DFT results

the reaction Mo(C6H6)2* → Mo(cyclo[CCHCHCHCHCH])(C6H6)* + H* on Si-terminated tetragonal MoSi2(112) was studied in harmonic transition-state theory on rev-vdW-DF2 (remark: this method missed its lab check on barriers; the barrier may be too low, as DFT didn't follow the whole path; no saddle, as the path falls straight to the products), where its log10 of the forward rate constant in s⁻¹ (200 °C) equals 8.8, its log10 of the forward rate constant in s⁻¹ (300 °C) equals 9.5, its log10 of the forward rate constant in s⁻¹ (400 °C) equals 10.0, its log10 of the backward rate constant in s⁻¹ (300 °C, per site at unit coverages) equals -9.7 and its log10 of the reaction probability per collision from the gas (300 °C) equals 0.0.
Within ωB97X-D3(BJ), gaseous MoH2Cl4 (name: tetrachlorodihydridomolybdenum) (remark: the neutral has a lower form) is found to have a Hirshfeld charge on the Mo atom of 0.63 e, a Hirshfeld charge on each H atom of -0.02 e, a least positive Hirshfeld charge on one Cl atom of -0.19 e and a most positive Hirshfeld charge on one Cl atom of -0.11 e.
the gas-phase dissociation HiPr-amd⁺ → (CH3)2CHNC(CH3)NH⁺ (rearranged) + iPr (parent molecule: N,N'-diisopropylacetamidine) was studied in ωB97M-V//ωB97X-D3(BJ) (remark: not checked against measurements), where its dissociation energy at 0 K equals 1.41 eV.
As on N's site in InAl7N8 (space group Cm) (an ordered alloy, on the 2a site with 4 Al neighbours at a mean 1.94 Å) was studied in r2SCAN with HSE06 band edges (remark: a charge may not be stable; an unsure finite-size correction; the host's gap may be too narrow), where its transition level above valence band (+6/+2) equals 0.03 eV and its transition level below conduction band (+6/+2) equals 4.50 eV.
An O atom (of a hydroxyl; neighbours Ga at 1.86 Å (which has 4 O), Zn at 2.15 Å (4 O); H at 0.972 Å; 0.97 Å from the defect) at interstitial H (charge -1; as a hydroxyl; nearest metals Ga at 2.3 Å, Zn at 2.8 Å, Ga at 3.0 Å, Ga at 3.1 Å and Ga at 3.1 Å) in a-Ga-Zn-O (cation ratio Ga:Zn = 5:1) was studied in DFT-r2SCAN (remark: not checked against measurements; a learned potential made the glass; metals trap two of the electrons, and in HSE06 such forms are almost never as stable as charge +1; without the cell's charged background, about 0.2 eV higher per unit of positive charge; with the core hole its sign may differ), where its initial-state O 1s binding-energy shift (relative to its element's mean in the defect-free film) equals 0.14 eV and its initial-state O 1s binding-energy shift (relative to the same atom without the defect) equals -0.25 eV.
Within ωB97M-V/C-PCM//B3LYP-D4, the aqueous oxidation of the Ge-Ge bond of GeH(OH)2-GeH3 (a cluster model of germanium) by HO2⁻ (3 further explicit waters, etchant at 1 mol/L, multistep oxidation) (remark: this method missed its lab check; the change with temperature is unreliable; probably too high, as this functional overestimates saddles with a long O-O bond; ωB97M-V's barriers for Ge and SiGe are far above those from measured etch rates) is found to have a log10 of the Eyring rate per bond in s⁻¹ (80 °C, 1 mol/L of etchant) of 1.3.
Within DFT-r2SCAN, an O atom (bonded to 2 In, 1 Ga and 1 Zn; 2.64 Å from the defect) at an O vacancy holding one H (charge +1; as H on metal; the missing O was bonded to 3 In and 1 Ga; nearest metals Ga at 1.7 Å, In at 2.3 Å, In at 2.6 Å, In at 2.7 Å and In at 3.3 Å) in non-crystalline In–Ga–Zn oxide with [In]:[Ga]:[Zn] = 3:1:1 (remark: not checked against measurements; a learned potential made the glass; without the cell's charged background, about 0.2 eV higher per unit of positive charge; with the core hole its sign may differ) is found to have an initial-state O 1s binding-energy shift (relative to its element's mean in the defect-free film) of 0.19 eV and an initial-state O 1s binding-energy shift (relative to the same atom without the defect) of 0.01 eV.
The W–vacancy complex (WIn–VZn) in InGaZnO4 (indium gallium zinc oxide) (space group P2/m) (Ga and Zn ordered in rows, charge +2, spin 1/2, on the In site with 6 O at a mean 2.19 Å, about C1 symmetry, nucleus: W with 7 O at 1.80 to 2.38 Å, part of the defect, 4.26 Å from the atom with the most spin) was studied in DFT-HSE06 (remark: not fully relaxed), where its net spin on the atom (in its Voronoi cell) equals 0.000 electrons.